Simulation summary

## CdSSbSc in R3m
DFT-r2SCAN results
formation energy: -0.8 eV/atom

## MgO2Sc6Zn in Fm-3m, -0.8% isotropic strain within the (110) plane
DFT-PBEsol results
volume per atom: 17 Å³/atom

## AlLuPd in Pnma, under uniaxial strain of +1.5% in the [001] direction
DFT-HSE06 results
volume per atom: 19 Å³/atom

## Au3Ba2Ge in Imm2
DFT-r2SCAN results
formation energy: -0.8 eV/atom

## C20H20S2 in P-1, at 2 GPa
HSE06+D3(BJ) results
theoretical energy band gap: 3.3 eV

## Hf4GaO8 in F-43m, -1.5% biaxial strain in the (001) plane, other dimensions held
DFT-PBEsol results
N(E) within ~0.4 eV of EF: 0.217 states/eV per atom
energy difference ΔE with respect to the unstrained lattice: 5.213 meV per atom
mean in-plane normal stress in the tension-positive convention: -3.851 GPa

## Al5Cr2V2 in Immm
LDA+SOC results
magnetization M: 0.2 μB per atom

## Rh7Sn3 in C2/m
DFT-r2SCAN results
lattice parameter a: 14.27 Å
b-axis lattice constant: 4.048 Å
c-axis lattice parameter: 5.577 Å
mass per unit volume: 11.52 g/cc
average nearest-neighbor distance ⟨dNN⟩: 2.701 Å
∠(a, c) of the conventional cell: 105.6 deg

## NbW2MoS8 in P3m1, -2.4% uniaxial strain along [1-100]
rVV10 results
N(E) within ~0.4 eV of EF: 0.209 states/eV per atom
energy difference ΔE with respect to the unstrained lattice: 6.485 meV per atom
uniaxial stress (+ tensile, − compressive): -4.661 GPa

## AgScSe2 in P4_2/m
SevenNet-0 (machine-learned potential) results
elastic stiffness coefficient c11: 11.48 GPa
elastic stiffness coefficient c12: 1.55 GPa
elastic stiffness coefficient c13: 4.18 GPa
elastic stiffness coefficient c33: 44.46 GPa
elastic stiffness coefficient c44: 1.67 GPa

## CuNi2S6 in C2/m, at the lattice parameters of Ni2CuSe6
DFT (LDA) results
theoretical energy band gap: 0.0 eV

## NbSe8Sn2Ti in C2/m
DFT-r2SCAN results
volume per atom: 26 Å³/atom

## Cs2PSbZn2 in Pmma
DFT-PBEsol results
volume per atom: 31 Å³/atom

## Cd2La5Sn in I4/mcm, biaxially strained by -3.6% in the (001) plane, cell otherwise fixed
PET-OMat-S (machine-learned potential) results
energy difference ΔE with respect to the unstrained lattice: 23.90 meV per atom
mean in-plane normal stress in the tension-positive convention: -3.609 GPa

## AgCa2Ga4Pd3 in P-4m2, +1% isotropic strain within the (001) plane
PET-OMAD-S (machine-learned potential) results
energy difference ΔE with respect to the unstrained lattice: 0.472 meV per atom
mean in-plane normal stress in the tension-positive convention: 0.376 GPa

## C2Ta in P6/mmm
PET-MAD-S 1.6 (machine-learned potential) results
remark: doubtful: it relaxed to a cell whose proportions differ from the given one's by over 8%
formation energy: 1.3 eV/atom